N2H4 on θ = 0.5 ML O (threefold hollows, 2×1) on Mo(110), intact molecule, surface coverage 0.89 nm^-2 / rev-vdW-DF2 / min. d(N–Mo), adsorbate N to surface Mo 2.30 Å